Relaxed structures from a DFT study of an Al vacancy near the interface of Si3N4 on the polar faces of Al0.25Ga0.75N

They can include metastable forms and reference structures, such as a clean host or a free molecule. Learned potentials proposed many of the starting structures, and made any amorphous part.

A periodic cell (Al19Ga55H21N146Si50, charge +1), relaxed in r2SCAN:
291
Lattice="11.4786 0 0 -0.4415 11.4701 0 -0.3003 -0.2072 23.7841" pbc="T T T"
H 7.343 10.262 0.006
N 0.904 1.123 0.334
N 9.985 1.082 0.303
N 0.041 6.667 0.532
N 9.182 4.404 0.675
N 7.002 1.995 0.814
N 3.827 2.729 0.818
N 0.787 3.649 0.838
N 6.099 5.038 0.761
N 2.14 8.907 0.819
N 10.559 9.678 0.806
N 4.295 11.07 0.762
N 1.551 0.353 0.866
N 8.293 7.359 0.91
N 5.246 8.043 0.904
N 3.126 5.811 0.966
N 7.47 10.387 1.002
Ga 8.816 2.46 1.18
Ga 10.119 7.821 1.314
Al 9.24 10.987 1.281
Ga 6.602 0.275 1.395
Ga 5.729 3.224 1.395
Ga 2.532 4.109 1.444
Ga 10.959 4.85 1.4
Ga 7.851 5.551 1.442
Ga 1.788 7.015 1.358
Ga 3.663 0.988 1.516
Al 4.782 6.27 1.454
Ga 6.987 8.616 1.546
Ga 3.921 9.315 1.497
Al 0.777 9.947 1.498
N 8.875 2.488 3.225
N 9.267 10.966 3.212
N 6.521 0.203 3.349
N 10.982 4.819 3.324
N 10.115 7.838 3.279
N 0.867 10.126 3.321
N 3.435 0.954 3.376
N 5.677 3.313 3.355
N 2.569 4.04 3.403
N 7.839 5.536 3.365
N 4.837 6.328 3.374
N 1.736 7.134 3.36
N 3.902 9.322 3.414
N 6.963 8.617 3.451
Ga 10.223 1.258 3.935
Ga 7.045 2.004 3.91
Ga 9.217 4.27 3.948
Al 3.045 5.833 3.916
Ga 10.526 9.645 3.942
Ga 1.596 0.53 3.994
Ga 3.915 2.784 4.005
Ga 0.81 3.484 3.98
Al 6.102 5.056 3.979
Ga -0.023 6.596 3.995
Ga 8.34 7.333 3.979
Al 5.232 8.075 4.02
Al 2.154 8.862 4.015
Ga 7.471 10.446 3.964
Ga 4.352 11.129 4.048
N 3.004 5.843 5.839
N 1.705 0.459 5.926
N 10.125 1.226 5.892
N 7.006 1.954 5.881
N 3.907 2.744 5.928
N 0.785 3.534 5.929
N 9.261 4.295 5.896
N 6.115 5.041 5.857
N -0.021 6.556 5.939
N 8.345 7.358 5.908
N 5.198 8.133 5.891
N 2.17 8.856 5.898
N 10.548 9.649 5.875
N 7.437 10.458 5.909
N 4.376 11.133 5.978
Al 6.564 0.216 6.531
Ga 8.777 2.495 6.51
Ga 5.69 3.255 6.534
Ga 2.582 4.053 6.532
Al 10.986 4.8 6.526
Ga 7.883 5.553 6.5
Ga 4.782 6.318 6.521
Al 1.729 7.091 6.498
Ga 10.12 7.868 6.538
Ga 6.988 8.643 6.506
Al 3.903 9.364 6.535
Ga 9.223 10.918 6.546
Ga 3.47 0.966 6.587
Ga 0.392 1.741 6.602
Ga 0.837 10.137 6.573
N 6.544 0.214 8.428
N 8.767 2.497 8.448
N 11.001 4.787 8.416
N 7.835 5.551 8.43
N 1.734 7.095 8.38
N 6.953 8.625 8.443
N 3.928 9.329 8.414
N 3.431 1 8.533
N 5.64 3.28 8.485
N 2.62 4.004 8.484
N 4.834 6.314 8.472
N 10.114 7.91 8.472
N 0.853 10.189 8.53
N 9.221 10.913 8.49
N 0.426 1.699 8.55
Ga 9.207 4.308 9.032
Ga -0.032 6.6 9.033
Ga 8.322 7.357 9.018
Al 5.23 8.088 9.033
Ga 10.091 1.232 9.124
Ga 6.989 1.995 9.097
Al 3.909 2.757 9.113
Ga 0.85 3.52 9.149
Al 6.115 5.03 9.052
Ga 3.029 5.814 9.097
Ga 2.162 8.853 9.125
Ga 7.435 10.407 9.089
Ga 4.32 11.131 9.077
Al 1.727 0.45 9.188
Ga 10.563 9.691 9.203
N 6.132 4.998 10.941
N -0.013 6.639 10.949
N 8.347 7.38 10.922
N 5.214 8.085 10.915
N 3.908 2.763 11.006
N 9.198 4.309 10.95
N 2.969 5.839 11.038
N 7.435 10.41 11.044
N 4.267 11.047 11.009
N 1.693 0.451 11.103
N 10.071 1.292 11.06
N 7.043 1.978 11.062
N 0.822 3.494 11.138
N 2.184 8.803 11.083
N 10.561 9.754 11.212
Ga 10.969 4.865 11.534
Ga 6.47 0.166 11.595
Al 8.789 2.577 11.584
Ga 5.675 3.228 11.639
Ga 7.864 5.618 11.583
Ga 4.788 6.269 11.559
Ga 10.101 7.898 11.606
Ga 6.986 8.594 11.565
Al 3.933 9.265 11.614
Ga 3.482 0.967 11.721
Al 0.355 1.704 11.663
Al 1.673 7.067 11.681
Ga 2.608 4.056 11.79
Ga 9.132 11.023 11.77
Ga 0.947 10.114 11.879
H 0.227 1.502 13.238
H 3.724 1.126 13.296
N 6.092 0.007 13.422
N 8.938 2.945 13.386
N 6.976 8.281 13.448
N 10.79 5.199 13.454
N 8.072 5.77 13.495
N 5.007 6.107 13.453
N 1.392 7.15 13.548
N 9.991 7.817 13.495
N 4.056 8.692 13.555
N 5.577 3.142 13.728
N 2.952 4.275 13.66
N 9.02 -0.006 13.803
N 1.574 9.832 13.812
H 6.548 3.393 13.948
H -0.02 4.533 13.876
Si 9.143 4.565 13.936
Si 8.392 7.414 14.004
Si 5.486 7.617 14.042
H 4.26 9.625 13.952
Si -0.216 6.839 14.117
Si 4.555 4.656 14.214
H 0.44 2.649 14.295
Si 2.38 8.343 14.315
Si 5.602 1.342 14.449
H 9.32 10.971 14.358
Si 6.955 11.181 14.486
Si 8.834 1.722 14.567
N 0.547 3.389 15.002
N 7.257 1.383 15.148
Si 2.169 3.897 15.121
Si 0.893 10.608 15.104
N 1.523 0.809 15.377
N 10.666 10.65 15.523
N 9.195 4.319 15.604
N 3.368 2.739 15.711
N 8.459 7.855 15.709
N 4.653 0.464 15.77
N 10.09 1.836 15.768
N 5.681 7.652 15.752
N 6.582 10.174 15.787
N 4.707 4.837 15.946
N -0.388 6.788 15.867
Si 10.611 3.458 16.026
N 2.801 8.046 16.004
Si -0.105 0.809 16.131
Si 3.019 1.179 16.146
H 9.034 5.112 16.21
N 1.945 5.252 16.247
Si 7.029 8.584 16.29
Si 9.799 7.581 16.743
Si 4.365 7.928 16.746
N 1.278 10.024 16.744
Si 4.536 3.347 16.841
Si 5.259 10.861 16.772
H 6.417 2.065 16.925
Si 0.493 5.75 17.004
Si 3.438 5.395 17.051
Si -0.374 10.197 17.142
Si 2.501 9.166 17.444
N 4.238 9.575 17.388
N 11.066 4.209 17.467
N 5.693 2.368 17.585
H 6.791 6.054 17.703
N 2.592 1.353 17.797
N 10.297 8.911 17.783
N -0.151 0.314 17.856
N 9.384 6.435 17.938
N 6.843 0.117 18.028
N 4.046 6.703 17.95
N 7.073 8.757 18.003
N 3.49 4.007 18.058
H 2.006 0.627 18.183
N 0.595 6.744 18.443
H 8.745 2.136 18.453
Si 7.915 5.997 18.65
Si 7.36 10.352 18.724
Si 2.654 2.741 18.791
Si 10.045 3.886 18.9
Si 5.918 1.273 19.003
N 9.622 2.204 18.965
N 8.338 4.429 19.188
Si 10.553 6.512 19.219
N 2.097 8.852 19.183
Si 10.342 0.683 19.261
N 8.967 10.662 19.335
Si 10.098 9.295 19.481
Si 6.482 8.118 19.562
Si 4.255 6.278 19.67
N 4.963 -0.051 19.815
N 1.269 3.034 19.811
Si 1.595 7.269 19.789
N 10.903 4.98 19.93
N 3.769 2.326 20.011
N 5.416 4.911 20.023
N 2.552 5.861 20.128
N 7.489 6.869 20.109
N 4.874 7.92 20.124
N 6.38 2.478 20.234
N 9.893 7.774 20.167
N 6.608 9.747 20.156
Si 7.101 4.048 20.289
N 2.119 0.325 20.371
N -0.046 9.894 20.443
Si 1.694 10.067 20.417
Si 1.097 4.658 20.463
Si 3.75 0.754 20.642
Si 4.882 3.381 20.605
Si 4.762 9.727 20.64
Si 1.098 1.613 20.89
H -0.408 10.722 20.937
N 10.964 0.94 20.985
Si 8.687 7.395 21.321
N 0.701 7.381 21.415
H 0.148 8.237 21.365
N 3.112 9.876 21.527
Si 7.237 10.119 21.737
N 8.287 0.325 21.828
H 7.459 0.916 21.95
N 7.348 4.323 22.031
N 0.757 4.83 22.169
N 9.536 6.049 22.224
N 8.209 8.788 22.169
N 4.039 0.939 22.338
Si 9.724 1.259 22.327
N 4.517 3.657 22.273
N 5.51 10.137 22.255
N 1.674 2.317 22.381
N 10.096 3.037 22.375
H 5.476 6.157 22.397
Si -0.167 6.247 22.49
Si 8.964 4.408 22.679
Si 5.775 4.764 22.784
Si 4.038 10.823 22.775
Si 3.42 2.436 22.865
Si 0.355 3.36 22.939
H 1.896 8.663 23.58
H 10.198 9.427 23.565
H 7.933 7.3 23.681
H 4.981 7.893 23.667

A periodic cell (Al19Ga55H21N146Si50, charge +1), relaxed in r2SCAN:
291
Lattice="11.4786 0 0 -0.4415 11.4701 0 -0.3003 -0.2072 23.7841" pbc="T T T"
H 7.333 10.291 0.007
N 10.017 1.106 0.308
N 0.042 6.667 0.529
N 9.181 4.408 0.673
N 7.002 2.001 0.81
N 3.826 2.732 0.824
N 0.79 3.661 0.828
N 6.095 5.043 0.76
N 2.143 8.921 0.802
N 10.56 9.69 0.787
N 4.284 11.082 0.766
N 8.296 7.368 0.906
N 5.249 8.053 0.902
N 1.487 0.493 0.951
N 3.125 5.823 0.965
N 7.473 10.405 1.002
Ga 8.814 2.468 1.175
N 0.706 1.249 1.323
Ga 10.124 7.834 1.307
Al 9.247 11.002 1.276
Ga 6.594 0.286 1.399
Ga 5.725 3.228 1.393
Ga 2.538 4.119 1.442
Ga 10.955 4.859 1.397
Ga 7.849 5.56 1.436
Ga 1.788 7.029 1.354
Al 0.786 9.985 1.45
Ga 3.633 0.991 1.52
Al 4.783 6.28 1.452
Ga 6.992 8.629 1.541
Ga 3.922 9.324 1.496
N 8.877 2.496 3.223
N 9.273 10.978 3.207
N 10.984 4.829 3.321
N 10.119 7.85 3.272
N 0.875 10.145 3.29
N 6.524 0.212 3.351
N 3.44 0.964 3.387
N 5.68 3.321 3.354
N 2.569 4.048 3.401
N 7.841 5.545 3.361
N 4.839 6.337 3.372
N 1.738 7.144 3.355
N 6.966 8.627 3.447
N 3.905 9.331 3.413
Ga 10.221 1.268 3.942
Ga 7.046 2.014 3.912
Ga 9.218 4.279 3.946
Al 3.046 5.843 3.913
Ga 10.536 9.657 3.928
Ga 1.616 0.524 4.019
Ga 3.918 2.792 4.006
Ga 0.811 3.495 3.986
Al 6.104 5.064 3.976
Ga -0.021 6.607 3.99
Ga 8.343 7.343 3.973
Al 5.235 8.084 4.017
Al 2.153 8.875 4.003
Ga 7.476 10.455 3.962
Ga 4.356 11.139 4.049
N 3.006 5.851 5.837
N 1.709 0.464 5.942
N 10.127 1.233 5.897
N 7.009 1.962 5.883
N 3.909 2.753 5.93
N 0.787 3.543 5.934
N 9.263 4.302 5.894
N 6.117 5.048 5.855
N -0.02 6.563 5.935
N 8.348 7.365 5.904
N 5.2 8.14 5.889
N 2.17 8.865 5.89
N 10.554 9.657 5.867
N 7.441 10.465 5.907
N 4.38 11.139 5.98
Al 6.567 0.222 6.531
Ga 8.778 2.504 6.512
Ga 5.692 3.263 6.535
Ga 2.585 4.062 6.535
Al 10.988 4.808 6.526
Ga 7.886 5.561 6.498
Ga 4.784 6.325 6.519
Al 1.731 7.099 6.494
Ga 10.123 7.876 6.534
Ga 6.99 8.65 6.504
Al 3.904 9.371 6.532
Ga 9.227 10.922 6.545
Ga 3.478 0.974 6.593
Ga 0.393 1.75 6.606
Ga 0.839 10.139 6.579
N 6.547 0.219 8.428
N 8.768 2.502 8.45
N 11.002 4.794 8.416
N 7.837 5.556 8.428
N 1.736 7.101 8.377
N 6.954 8.63 8.441
N 3.929 9.334 8.412
N 3.434 1.005 8.537
N 5.642 3.285 8.486
N 2.622 4.01 8.485
N 4.836 6.319 8.471
N 10.116 7.917 8.468
N 0.854 10.193 8.533
N 9.223 10.917 8.489
N 0.428 1.705 8.553
Ga 9.208 4.314 9.033
Ga -0.031 6.606 9.031
Ga 8.323 7.363 9.017
Al 5.231 8.093 9.032
Ga 10.092 1.236 9.124
Ga 6.991 2 9.098
Al 3.911 2.763 9.115
Ga 0.851 3.526 9.15
Al 6.117 5.035 9.052
Ga 3.03 5.82 9.097
Ga 2.164 8.857 9.126
Ga 7.437 10.411 9.089
Ga 4.323 11.135 9.078
Al 1.729 0.455 9.189
Ga 10.565 9.695 9.205
N 6.134 5.002 10.941
N -0.012 6.643 10.949
N 8.348 7.383 10.921
N 5.215 8.088 10.915
N 3.91 2.767 11.008
N 9.199 4.312 10.95
N 2.97 5.842 11.038
N 7.436 10.412 11.044
N 4.269 11.05 11.01
N 1.694 0.455 11.104
N 10.072 1.295 11.06
N 7.044 1.981 11.062
N 0.823 3.497 11.139
N 2.185 8.806 11.084
N 10.562 9.757 11.213
Ga 10.97 4.869 11.534
Ga 6.471 0.168 11.597
Al 8.79 2.58 11.584
Ga 5.677 3.232 11.641
Ga 7.865 5.621 11.584
Ga 4.789 6.272 11.56
Ga 10.102 7.901 11.608
Ga 6.987 8.597 11.566
Al 3.934 9.267 11.616
Ga 3.483 0.971 11.722
Al 0.356 1.707 11.664
Al 1.673 7.07 11.681
Ga 2.609 4.059 11.792
Ga 9.133 11.026 11.772
Ga 0.949 10.116 11.88
H 0.226 1.504 13.238
H 3.726 1.127 13.297
N 6.092 0.006 13.423
N 8.938 2.945 13.387
N 6.977 8.282 13.449
N 10.791 5.2 13.455
N 8.073 5.77 13.496
N 5.007 6.107 13.454
N 1.392 7.15 13.549
N 9.991 7.817 13.496
N 4.057 8.691 13.557
N 5.577 3.142 13.729
N 2.952 4.275 13.661
N 9.02 -0.007 13.803
N 1.575 9.831 13.813
H -0.019 4.533 13.876
Si 9.143 4.565 13.937
H 6.549 3.393 13.951
Si 8.393 7.415 14.006
Si 5.486 7.616 14.043
H 4.26 9.625 13.955
Si -0.216 6.839 14.118
Si 4.555 4.655 14.216
H 0.44 2.648 14.294
Si 2.381 8.341 14.317
H 9.32 10.971 14.358
Si 5.602 1.341 14.45
Si 6.955 11.18 14.488
Si 8.834 1.721 14.567
N 0.547 3.387 15.002
N 7.257 1.382 15.149
Si 2.168 3.895 15.121
Si 0.892 10.604 15.106
N 1.521 0.806 15.377
N 10.665 10.646 15.523
N 9.195 4.317 15.604
N 3.366 2.736 15.711
N 8.458 7.853 15.711
N 4.652 0.461 15.771
N 10.09 1.834 15.768
N 5.681 7.65 15.754
N 6.582 10.173 15.79
N 4.706 4.834 15.949
N -0.39 6.786 15.868
Si 10.611 3.455 16.026
N 2.801 8.043 16.005
Si -0.107 0.805 16.132
Si 3.017 1.176 16.146
H 9.034 5.109 16.212
N 1.944 5.25 16.247
Si 7.028 8.582 16.293
Si 9.797 7.578 16.745
Si 4.364 7.925 16.748
N 1.276 10.02 16.746
Si 4.533 3.343 16.843
Si 5.258 10.859 16.775
H 6.415 2.062 16.931
Si 0.493 5.746 17.004
Si 3.436 5.391 17.053
Si -0.376 10.193 17.143
Si 2.5 9.163 17.447
N 4.237 9.572 17.389
N 11.066 4.205 17.469
N 5.69 2.364 17.589
H 6.79 6.048 17.703
N 2.587 1.348 17.796
N 10.294 8.908 17.785
N -0.154 0.31 17.856
N 9.384 6.43 17.939
N 6.84 0.114 18.032
N 4.046 6.699 17.952
N 7.071 8.755 18.006
N 3.485 4.002 18.059
H 2.007 0.62 18.185
N 0.595 6.74 18.442
H 8.743 2.133 18.45
Si 7.915 5.992 18.651
Si 7.358 10.349 18.728
Si 2.652 2.733 18.794
Si 10.044 3.881 18.901
Si 5.913 1.27 19.009
N 9.62 2.2 18.963
N 8.336 4.425 19.193
Si 10.553 6.506 19.22
N 2.096 8.847 19.186
Si 10.34 0.679 19.26
N 8.964 10.658 19.341
Si 10.097 9.29 19.484
Si 6.482 8.114 19.565
Si 4.254 6.272 19.673
N 4.962 -0.061 19.819
N 1.276 3.022 19.827
Si 1.595 7.263 19.789
N 10.906 4.973 19.93
N 3.776 2.314 20.004
N 5.412 4.904 20.028
N 2.551 5.855 20.127
N 7.487 6.864 20.109
N 4.874 7.916 20.128
N 6.379 2.473 20.24
N 9.893 7.768 20.167
N 6.609 9.743 20.162
Si 7.096 4.043 20.292
N 2.119 0.316 20.37
N -0.047 9.886 20.449
Si 1.694 10.06 20.421
Si 1.1 4.648 20.464
Si 3.75 0.746 20.643
Si 4.878 3.373 20.612
Si 4.762 9.722 20.645
Si 1.096 1.595 20.905
H -0.409 10.713 20.943
N 10.959 0.932 20.979
Si 8.688 7.387 21.32
N 0.701 7.37 21.415
H 0.148 8.227 21.367
N 3.112 9.868 21.533
Si 7.239 10.107 21.744
N 8.297 0.313 21.861
H 7.473 0.895 22.042
N 7.338 4.325 22.034
N 0.76 4.814 22.17
N 9.538 6.042 22.221
N 8.208 8.776 22.172
N 4.043 0.937 22.336
Si 9.741 1.261 22.324
N 4.496 3.65 22.276
N 5.511 10.133 22.262
N 1.638 2.256 22.422
N 10.087 3.039 22.367
H 5.455 6.153 22.394
Si -0.165 6.235 22.486
Si 8.957 4.407 22.676
Si 5.759 4.761 22.782
Si 4.035 10.822 22.778
Si 3.398 2.42 22.873
Si 0.347 3.341 22.931
H 10.181 9.434 23.547
H 1.914 8.668 23.564
H 7.934 7.314 23.678
H 4.983 7.904 23.665

A periodic cell (Al19Ga55H21N146Si50, charge +1), relaxed in r2SCAN:
291
Lattice="11.4786 0 0 -0.4415 11.4701 0 -0.3003 -0.2072 23.7841" pbc="T T T"
H 7.332 10.291 0.007
N 10.017 1.106 0.309
N 0.042 6.667 0.529
N 9.181 4.408 0.673
N 7.002 2.001 0.81
N 3.825 2.732 0.824
N 0.79 3.661 0.828
N 6.095 5.042 0.76
N 2.143 8.921 0.803
N 10.56 9.69 0.787
N 4.284 11.081 0.766
N 8.296 7.368 0.907
N 5.249 8.053 0.902
N 1.486 0.493 0.952
N 3.125 5.823 0.965
N 7.472 10.405 1.002
Ga 8.813 2.468 1.176
N 0.706 1.249 1.325
Ga 10.124 7.833 1.307
Al 9.247 11.002 1.276
Ga 6.594 0.286 1.399
Ga 5.725 3.227 1.393
Ga 2.538 4.119 1.442
Ga 10.955 4.859 1.397
Ga 7.849 5.56 1.436
Ga 1.788 7.029 1.354
Ga 3.632 0.991 1.52
Al 4.783 6.28 1.452
Ga 6.992 8.628 1.541
Ga 3.922 9.324 1.496
Al 0.786 9.985 1.45
N 8.876 2.496 3.224
N 9.273 10.978 3.207
N 10.984 4.828 3.321
N 10.119 7.85 3.272
N 0.875 10.144 3.29
N 6.524 0.212 3.351
N 3.44 0.963 3.387
N 5.68 3.321 3.354
N 2.569 4.048 3.401
N 7.841 5.545 3.361
N 4.838 6.337 3.372
N 1.738 7.144 3.355
N 6.966 8.627 3.447
N 3.905 9.331 3.413
Ga 10.22 1.268 3.942
Ga 7.046 2.014 3.912
Ga 9.218 4.279 3.946
Al 3.046 5.842 3.913
Ga 10.536 9.657 3.928
Ga 1.617 0.524 4.019
Ga 3.918 2.791 4.007
Ga 0.811 3.495 3.986
Al 6.104 5.064 3.976
Ga -0.021 6.607 3.991
Ga 8.343 7.343 3.973
Al 5.234 8.084 4.018
Al 2.153 8.875 4.003
Ga 7.476 10.455 3.962
Ga 4.356 11.139 4.049
N 3.006 5.85 5.837
N 1.709 0.464 5.942
N 10.127 1.233 5.897
N 7.009 1.961 5.883
N 3.909 2.753 5.931
N 0.787 3.543 5.934
N 9.263 4.302 5.894
N 6.117 5.048 5.855
N -0.02 6.563 5.935
N 8.348 7.365 5.904
N 5.2 8.14 5.889
N 2.17 8.865 5.89
N 10.554 9.657 5.867
N 7.441 10.465 5.907
N 4.38 11.139 5.98
Al 6.568 0.222 6.531
Ga 8.778 2.504 6.513
Ga 5.692 3.263 6.535
Ga 2.585 4.062 6.535
Al 10.988 4.808 6.526
Ga 7.886 5.561 6.498
Ga 4.784 6.325 6.519
Al 1.731 7.099 6.494
Ga 10.123 7.876 6.534
Ga 6.99 8.65 6.504
Al 3.904 9.371 6.533
Ga 9.227 10.922 6.545
Ga 3.478 0.974 6.593
Ga 0.393 1.749 6.607
Ga 0.839 10.139 6.579
N 6.547 0.219 8.428
N 8.768 2.502 8.45
N 11.002 4.794 8.416
N 7.837 5.556 8.428
N 1.736 7.101 8.378
N 6.955 8.63 8.442
N 3.929 9.334 8.413
N 3.434 1.005 8.537
N 5.642 3.285 8.486
N 2.622 4.01 8.486
N 4.836 6.319 8.471
N 10.116 7.916 8.468
N 0.855 10.193 8.533
N 9.224 10.917 8.49
N 0.428 1.704 8.554
Ga 9.208 4.314 9.033
Ga -0.03 6.606 9.032
Ga 8.323 7.363 9.017
Al 5.231 8.093 9.033
Ga 10.092 1.236 9.124
Ga 6.991 2 9.098
Al 3.911 2.763 9.116
Al 6.117 5.035 9.052
Ga 3.03 5.82 9.097
Ga 2.164 8.857 9.126
Ga 7.438 10.411 9.089
Ga 4.323 11.135 9.078
Al 1.729 0.455 9.19
Ga 0.851 3.526 9.15
Ga 10.565 9.695 9.205
N 6.134 5.001 10.941
N -0.013 6.643 10.949
N 8.349 7.383 10.921
N 5.215 8.088 10.915
N 3.91 2.767 11.008
N 9.199 4.312 10.951
N 2.97 5.842 11.038
N 7.436 10.412 11.044
N 4.269 11.05 11.01
N 1.695 0.455 11.105
N 10.072 1.295 11.06
N 7.044 1.981 11.063
N 0.823 3.497 11.139
N 2.185 8.806 11.084
N 10.562 9.757 11.214
Ga 10.97 4.869 11.534
Ga 6.471 0.168 11.597
Al 8.79 2.58 11.584
Ga 5.677 3.232 11.641
Ga 7.865 5.621 11.584
Ga 4.789 6.272 11.56
Ga 10.102 7.901 11.608
Ga 6.987 8.597 11.566
Al 3.934 9.267 11.616
Ga 3.484 0.971 11.721
Al 0.356 1.707 11.664
Al 1.673 7.07 11.682
Ga 2.609 4.059 11.792
Ga 9.132 11.026 11.772
Ga 0.949 10.116 11.88
H 0.226 1.505 13.238
H 3.729 1.128 13.297
N 6.092 0.005 13.423
N 8.938 2.944 13.387
N 6.976 8.281 13.449
N 10.79 5.199 13.455
N 8.072 5.77 13.496
N 5.007 6.107 13.454
N 1.392 7.15 13.549
N 9.991 7.817 13.497
N 4.056 8.691 13.557
N 5.577 3.142 13.729
N 2.952 4.275 13.661
N 9.019 -0.007 13.803
N 1.575 9.831 13.814
H -0.02 4.533 13.876
Si 9.143 4.565 13.937
H 6.548 3.393 13.951
Si 8.392 7.415 14.006
Si 5.486 7.616 14.044
H 4.26 9.625 13.955
Si -0.216 6.839 14.118
Si 4.555 4.655 14.216
H 0.44 2.647 14.294
Si 2.38 8.341 14.317
Si 5.6 1.34 14.45
H 9.319 10.97 14.358
Si 6.954 11.18 14.488
Si 8.833 1.721 14.567
N 0.546 3.387 15.002
N 7.256 1.381 15.148
Si 2.168 3.895 15.121
Si 0.891 10.604 15.106
N 1.52 0.805 15.377
N 10.664 10.646 15.523
N 9.195 4.317 15.604
N 3.366 2.736 15.711
N 8.458 7.853 15.711
N 4.651 0.461 15.771
N 10.089 1.834 15.768
N 5.681 7.65 15.754
N 6.582 10.172 15.79
N 4.705 4.833 15.949
N -0.39 6.786 15.868
Si 10.611 3.454 16.026
N 2.801 8.043 16.006
Si -0.107 0.805 16.132
Si 3.016 1.175 16.146
H 9.034 5.109 16.212
N 1.944 5.25 16.247
Si 7.028 8.582 16.293
Si 9.797 7.578 16.745
Si 4.364 7.925 16.748
N 1.276 10.02 16.746
Si 4.532 3.343 16.843
Si 5.258 10.859 16.775
H 6.415 2.062 16.93
Si 0.492 5.746 17.004
Si 3.436 5.391 17.053
Si -0.377 10.192 17.143
Si 2.5 9.162 17.447
N 4.236 9.572 17.389
N 11.066 4.204 17.469
N 5.69 2.364 17.589
H 6.79 6.048 17.703
N 2.586 1.348 17.796
N 10.294 8.908 17.786
N -0.155 0.309 17.856
N 9.383 6.429 17.939
N 6.84 0.114 18.032
N 4.045 6.699 17.952
N 7.071 8.755 18.006
N 3.485 4.002 18.059
H 2.004 0.621 18.184
H 8.744 2.133 18.447
N 0.594 6.74 18.442
Si 7.914 5.992 18.651
Si 7.357 10.349 18.729
Si 2.652 2.734 18.794
Si 10.044 3.881 18.901
Si 5.913 1.27 19.009
N 9.62 2.199 18.963
N 8.336 4.424 19.193
Si 10.553 6.506 19.22
N 2.096 8.846 19.186
Si 10.339 0.678 19.26
N 8.963 10.658 19.341
Si 10.097 9.29 19.484
Si 6.481 8.114 19.565
Si 4.253 6.272 19.673
N 4.961 -0.061 19.818
N 1.276 3.022 19.827
Si 1.595 7.263 19.789
N 10.906 4.973 19.93
N 3.775 2.314 20.003
N 5.412 4.904 20.028
N 2.551 5.855 20.127
N 7.487 6.863 20.109
N 4.873 7.915 20.127
N 6.378 2.473 20.24
N 9.892 7.768 20.168
N 6.608 9.743 20.162
Si 7.096 4.043 20.292
N 2.119 0.316 20.369
N -0.047 9.886 20.449
Si 1.694 10.06 20.421
Si 1.1 4.648 20.464
Si 3.749 0.746 20.643
Si 4.878 3.373 20.612
Si 4.761 9.722 20.645
Si 1.096 1.595 20.905
H -0.41 10.713 20.943
N 10.959 0.932 20.979
Si 8.687 7.386 21.32
N 0.701 7.37 21.415
H 0.148 8.227 21.368
N 3.111 9.868 21.533
Si 7.238 10.107 21.744
N 8.297 0.313 21.862
H 7.473 0.893 22.046
N 7.338 4.324 22.034
N 0.76 4.814 22.17
N 9.537 6.041 22.222
N 8.207 8.775 22.172
N 4.043 0.937 22.335
Si 9.741 1.26 22.324
N 4.496 3.65 22.276
N 5.51 10.133 22.262
N 1.637 2.255 22.422
N 10.087 3.039 22.367
H 5.455 6.153 22.395
Si -0.165 6.235 22.486
Si 8.956 4.407 22.676
Si 5.759 4.761 22.782
Si 4.035 10.822 22.778
Si 3.398 2.42 22.873
Si 0.346 3.341 22.931
H 10.181 9.434 23.547
H 1.914 8.668 23.564
H 7.934 7.314 23.679
H 4.983 7.903 23.665
